| Formula | System | Method | Remark | Initial-state In 1s core-level binding energy shift relative to the In average in the defect-free film [eV] | Initial-state chemical shift of the In 1s XPS binding energy from the same atom's defect-free value [eV] |
|---|---|---|---|---|---|
| amorphous In-Ga-Zn-O (In:Ga:Zn = 3:2:1) | In atom (bonded to 6 O; 3.64 Å from the defect) at an O vacancy (charge 0; the missing O was bonded to 3 In and 1 Ga; nearest metals Ga at 1.6 Å, In at 2.0 Å, In at 2.6 Å, In at 2.6 Å and In at 3.6 Å) | DFT (r2SCAN) | not checked against measurements; a learned potential made the glass; with the core hole its sign may differ | 0.07 | 0.01 |